{"compound": "AlAuSc", "space_group": "P-62c", "system": "-0.8% (10-10) biaxial strain", "method": "AM05", "density of states within about 0.4 eV of the Fermi energy [states/eV per atom]": 0.444}
{"compound": "LuAgTeSe", "space_group": "P2/m", "method": "r²SCAN", "volume per atom [Å³/atom]": 26}
{"compound": "Al3InSbAs3", "space_group": "Pmm2", "method": "MACE-MPA-0 (machine-learned potential)", "volume per atom [Å³/atom]": 26}
{"compound": "CaZnSe2", "space_group": "I-42d", "method": "WC", "calculated smallest direct gap [eV]": 1.597}